Relaxed structures from a DFT study of Sn at the Σ7 (321)[-111] symmetric tilt grain boundary in fcc Rh

They can include metastable forms and reference structures, such as a clean host or a free molecule. Learned potentials proposed many of the starting structures, and made any amorphous part.

A bicrystal and its third vector (Rh143Sn), relaxed in r2SCAN:
144
Lattice="8.7772 -4.1051 0.0044 2.1943 8.2103 -0.0023 0.0083 -0.0091 24.941" pbc="T T T"
Rh 4.86 -0.431 0.528
Rh 2.667 3.671 0.526
Rh 9.248 3.674 0.525
Rh 9.439 1.186 0.849
Rh 7.24 5.292 0.846
Rh 2.853 1.185 0.853
Rh 9.319 -1.676 1.384
Rh 7.123 2.424 1.375
Rh 4.928 6.531 1.375
Rh 0.515 -0.153 1.906
Rh 7.099 -0.154 1.909
Rh 4.906 3.952 1.901
Rh 7.136 -2.773 2.426
Rh 4.944 1.331 2.429
Rh 2.75 5.437 2.428
Rh 4.928 -1.329 2.948
Rh 2.736 2.776 2.948
Rh 9.319 2.774 2.948
Rh 2.731 0.14 3.413
Rh 9.314 0.141 3.412
Rh 7.121 4.245 3.404
Rh 0.548 1.613 3.937
Rh 7.134 1.615 3.935
Rh 4.938 5.721 3.939
Rh 7.133 -1.024 4.445
Rh 4.939 3.08 4.441
Rh 2.746 7.183 4.444
Rh 4.941 0.435 4.97
Rh 2.747 4.541 4.966
Rh 9.328 4.542 4.961
Rh 4.941 -2.209 5.468
Rh 2.748 1.9 5.473
Rh 9.333 1.896 5.476
Rh 7.126 3.369 5.946
Rh 2.737 -0.74 5.957
Rh 9.319 -0.736 5.955
Rh 0.556 0.748 6.479
Rh 7.138 0.739 6.486
Rh 4.941 4.848 6.494
Rh 7.128 -1.892 6.973
Rh 4.936 2.212 6.974
Rh 2.738 6.321 6.983
Rh 4.935 -0.435 7.475
Rh 2.734 3.66 7.464
Rh 9.324 3.681 7.463
Rh 2.742 1.018 7.998
Rh 9.328 1.034 8.005
Rh 7.129 5.133 7.998
Rh 9.325 -1.606 8.515
Rh 7.109 2.492 8.49
Rh 4.931 6.596 8.516
Rh 0.566 -0.122 9.04
Rh 7.149 -0.133 9.034
Rh 4.941 3.966 9.031
Rh 7.139 -2.769 9.499
Rh 4.957 1.33 9.498
Rh 2.747 5.414 9.496
Rh 4.937 -1.319 10.017
Rh 2.74 2.769 10.008
Rh 9.278 2.798 9.971
Rh 2.783 0.155 10.533
Rh 7.149 4.259 10.536
Rh 9.365 0.17 10.564
Rh 0.569 1.714 11.096
Rh 7.161 1.669 11.093
Rh 4.987 5.765 11.08
Rh 7.033 -1.135 11.584
Rh 4.868 2.926 11.584
Sn 2.541 6.993 11.711
Rh 5.009 0.435 11.935
Rh 9.332 4.593 11.92
Rh 2.837 4.435 11.954
Rh 8.308 0.427 13.017
Rh 1.79 0.453 12.993
Rh 6.131 4.524 13.009
Rh 3.773 -1.194 13.35
Rh 1.546 2.923 13.401
Rh 8.157 2.919 13.357
Rh 6.063 -2.439 13.889
Rh 3.901 1.686 13.865
Rh 1.66 5.679 13.959
Rh 6.078 0.142 14.389
Rh 3.891 4.246 14.398
Rh 10.468 4.234 14.378
Rh 8.234 -1.346 14.934
Rh 6.059 2.761 14.919
Rh 3.855 6.872 14.91
Rh 1.674 1.304 15.45
Rh 6.059 5.418 15.44
Rh 8.247 1.301 15.458
Rh 3.87 -0.153 15.904
Rh 8.261 3.947 15.904
Rh 1.67 3.925 15.955
Rh 6.05 -1.629 16.441
Rh 3.864 2.475 16.433
Rh 10.444 2.475 16.444
Rh 8.248 -3.103 16.942
Rh 6.047 1.006 16.944
Rh 3.858 5.117 16.943
Rh 1.66 -0.456 17.47
Rh 8.242 -0.456 17.482
Rh 6.051 3.653 17.465
Rh 1.663 2.186 17.976
Rh 8.245 2.192 17.967
Rh 6.048 6.297 17.964
Rh 8.254 4.826 18.448
Rh 3.864 0.72 18.452
Rh 1.671 4.828 18.462
Rh 6.046 -0.76 18.991
Rh 3.855 3.346 18.991
Rh 10.437 3.346 18.997
Rh 8.252 -2.235 19.478
Rh 6.058 1.875 19.47
Rh 3.865 5.978 19.478
Rh 1.67 0.409 19.976
Rh 8.25 0.414 19.98
Rh 6.058 4.519 19.97
Rh 3.862 -1.048 20.5
Rh 1.667 3.056 20.5
Rh 8.251 3.058 20.498
Rh 6.057 -2.513 21.005
Rh 3.863 1.592 21.005
Rh 1.666 5.699 21.009
Rh 6.043 0.118 21.536
Rh 3.848 4.222 21.536
Rh 10.43 4.224 21.539
Rh 8.239 -1.352 22
Rh 6.044 2.754 21.991
Rh 3.85 6.858 21.997
Rh 1.671 1.308 22.514
Rh 8.253 1.31 22.518
Rh 6.06 5.413 22.511
Rh 3.826 -0.176 23.039
Rh 1.631 3.93 23.039
Rh 8.214 3.93 23.036
Rh 6.043 -1.699 23.568
Rh 3.849 2.405 23.569
Rh 10.432 2.405 23.573
Rh 8.362 -2.937 24.103
Rh 6.162 1.165 24.093
Rh 3.97 5.27 24.096
Rh 1.588 -0.452 24.419
Rh 8.169 -0.45 24.42
Rh 5.976 3.652 24.414
